Task: estimate the HISS result for Zr5W2 (space group R-3m) (remark: doubtful: the cells may differ in a second way, such as a distortion that only some of them made, so their differences needn't come from the stated change).
Answer: density of states within about 0.2 eV of the Fermi level 0.771 states/eV per atom

Task: estimate the PET-OMat-S (machine-learned potential) result for Gd3Pd3AlGa2 (space group Amm2).
Answer: volume 20.6 Å³ per atom

Q: What does DFT (r2SCAN) give for Cs2RbVOF5 (space group I4mm)?
A: The density is 4.401 g/cm³, the mean distance to the nearest neighbour is 2.216 Å, the lattice constant a is 6.514 Å, the lattice constant c is 9.128 Å and the mean distance from the V site to its first shell of neighbours is 1.654 Å.

Q: What does DFT (r2SCAN) give for In₅P₂N₂Sb (space group C2, #5)?
A: The volume is 22.5 Å³ per atom.

Q: What does hybrid DFT (HSE06) give for the La-Mg-Sc compound La₃Mg₄Sc (space group P4/mmm, #123)?
A: The density of states within about 0.2 eV of the Fermi level is 0.939 states/eV per atom.

Q: What does vdW-DF3-opt2 give for Si₈H₁₉AlCl₂N₂ (space group P2₁, #4) (remark: doubtful: it includes the strain energy of another functional's geometry)?
A: The formation energy is -0.24 eV per atom.

Q: What does hybrid DFT (HSE06) give for Pd8Sn3 (space group C2/m)?
A: The density of states within about 0.4 eV of the Fermi level is 0.302 states/eV per atom.

Task: estimate the PET-OMAD-S (machine-learned potential) result for the Rh-Ru compound RhRu₆ (space group R3̄m, #166).
Answer: formation energy 0.10 eV per atom

Task: estimate the DFT-PBEsol result for Sb₆TeO₁₂ (space group R3̄, #148).
Answer: calculated smallest direct gap 2.528 eV

Q: What does hybrid DFT (HSE06) give for the Ta-W-Ru compound Ta₂W₂Ru (space group I4/mmm, #139)?
A: The volume is 16.1 Å³ per atom.

Task: estimate the DFT-PBEsol result for Pt7Pb (space group Fm-3m) (+2% biaxial strain in the (110) plane).
Answer: energy relative to the unstrained cell 10.67 meV/atom and mean in-plane stress, positive in tension 5.774 GPa

Q: What does DFT (r2SCAN) give for the Ti-Mg compound Ti₅Mg₂ (space group C2/m, #12)?
A: The lattice constant a is 9.583 Å, the lattice constant b is 4.091 Å, the lattice constant c is 6.544 Å, the density is 3.768 g/cm³, the mean distance to the nearest neighbour is 2.877 Å and the β of the conventional cell is 98.41 °.